Task: estimate the rev-vdW-DF2 result for atomic Cl adlayer on Al/Co-terminated CoAl(110) (slab area 0.91 × 10⁻¹⁴ cm² per cell) (remark: the surface itself rearranges).
Answer: Φ at 11.0 adsorbates per nm² 5.27 eV and mean net charge per adsorbate from Bader analysis, coverage 11.0 per nm² -0.70 e

Task: estimate the rev-vdW-DF2 result for an adlayer of MeCp on Sc/Si-terminated ScSi(010) (axes c < a < b) (1.6 nm² cell).
Answer: Φ at 0.6 adsorbates per nm² 3.05 eV, mean net charge per adsorbate from Bader analysis, coverage 0.6 per nm² -0.76 e, Φ at 1.3 adsorbates per nm² 3.15 eV, mean net charge per adsorbate from Bader analysis, coverage 1.3 per nm² -0.75 e, Φ at 1.9 adsorbates per nm² 3.25 eV and mean net charge per adsorbate from Bader analysis, coverage 1.9 per nm² -0.74 e

Q: What does rev-vdW-DF2 give for SiH(ads) on Rh(211) (slab area 1.07 × 10⁻¹⁴ cm² per cell) (remark: at best metastable in rev-vdW-DF2)?
A: The Φ at 16.9 adsorbates per nm² is 4.36 eV and the mean net charge per adsorbate from Bader analysis, coverage 16.9 per nm² is 0.52 e.

Q: What does r2SCAN+rVV10 give for one Bi atom on free-standing nanoporous graphene with a pore made by removing one carbon hexagon, its 6 rim atoms replaced by N (initial adsorption site, periodic layer of 66 atoms per supercell)?
A: The Φ (atom side) is 4.08 eV.

Task: estimate the RPBE on rescaled r2SCAN geometries result for a self-supporting film (orientation (111), thickness 3.11 nm) of Ir (iridium) [Fm-3m, cubic] (14 atomic planes, ordered array of 7.8 O adatoms per nm² on the upper surface) (remark: this method missed its lab check on elements' work functions).
Answer: WF (avg. of top and bottom faces) 5.60 eV

Task: estimate the r2SCAN+rVV10 result for an V(110) substrate with a pseudomorphic Re coating (3 ML coverage) (remark: the slab's magnetism may be an artefact).
Answer: workfunction 5.36 eV, minimum interatomic distance between the first monolayer and substrate V 2.59 angstrom, Bader charge q per atom, first atomic layer -0.42 e, absolute Hirshfeld spin moment per atom of the top layer 0.00 μ_B and top-layer ε_d relative to E_F -1.04 eV

Task: estimate the rev-vdW-DF2 result for the (112) facet of tetragonal MoSi2, Si-terminated, with adsorbed CH (slab area 1.24 × 10⁻¹⁴ cm² per cell) (remark: the surface itself rearranges).
Answer: Φ at 10.5 adsorbates per nm² 3.92 eV, mean net charge per adsorbate from Bader analysis, coverage 10.5 per nm² -1.80 e, Φ at 12.1 adsorbates per nm² 3.97 eV and mean net charge per adsorbate from Bader analysis, coverage 12.1 per nm² -1.79 e

Q: What does DFT-r2SCAN give for a self-supporting film (orientation (110), thickness 1.84 nm) of CuAl2 (copper dialuminide) [I4/mcm, tetragonal] (17-atomic-layer slab with two Al-terminated surfaces, each cleaved 1.35 Å above the underlying Al layer, top side carrying an ordered N adlayer of 4.9 × 10¹⁴ atoms/cm²) (remark: this method missed its lab check on elements' work functions)?
A: The WF (avg. of top and bottom faces) is 4.54 eV.